Computed values

Task: estimate the ωB97X-D3(BJ) result for gaseous CrO2Cl⁻ (triplet, anion of: chlorodioxochromium).
Answer: charge on the Cr atom from Hirshfeld population analysis (HPA) 0.48 e, Hirshfeld charge on each O atom -0.52 e, charge on the Cl atom from Hirshfeld population analysis (HPA) -0.43 e, Hirshfeld spin density on Cr 2.04, spin population (Hirshfeld) of each oxygen atom -0.05 and Hirshfeld spin density on Cl 0.06

Q: What does ωB97X-D3(BJ) give for gaseous CrOF4⁺ (doublet, rearranged, cation of: tetrafluorooxochromium)?
A: The charge on the Cr atom from Hirshfeld population analysis (HPA) is 1.01 e, the charge on the O atom from Hirshfeld population analysis (HPA) is 0.15 e, the min. signed Hirshfeld charge on one F atom is -0.13 e, the maximum Hirshfeld partial charge among the F atoms is 0.21 e, the Hirshfeld spin density on Cr is 1.74 and the Hirshfeld spin density on O is -0.70.